Calculated properties

Formula  Space group  Functional  vib. free energy (50 K) [meV atom⁻¹]  vib. free energy (100 K) [meV atom⁻¹]  vib. free energy (200 K) [meV atom⁻¹]  vib. free energy (298 K) [meV atom⁻¹]  vib. free energy (600 K) [meV atom⁻¹]  vib. free energy (1000 K) [meV atom⁻¹]
NiBi2  C2/m  r2SCAN+rVV10  17  8  -23  -66  -243  -538
SnTeSe  C2/m  r2SCAN+rVV10  20  13  -15  -54  -219  -497
cadmium diarsenide (CdAs2)  Pna21  r2SCAN+rVV10  27  21  -3  -38  -188  -446
La2Cu(SeO3)4  P21/c  r2SCAN  64  61  48  28  -72  -258
trimanganese carbide (Mn3C)  Pnma  r2SCAN  50  49  38  18  -82  -272
FeB4O7  P21/m  r2SCAN+U  121  121  117  110  63  -46
Ba2ZnAs2  Ibam  r2SCAN+rVV10  20  13  -14  -53  -218  -495
LaPd2Ge2  I4/mmm  r2SCAN  22  16  -9  -46  -204  -472
Ba2CoWO6  Fm-3m  r2SCAN+U  56  54  42  22  -78  -267
Na4Sn2Si3O12  R-3c  r2SCAN  76  74  64  48  -38  -206
Ba2AuP  Fm-3m  r2SCAN+rVV10  15  6  -28  -73  -257  -560
Sr2Ti2As2OF2  I4/mmm  r2SCAN  40  37  22  -3  -122  -338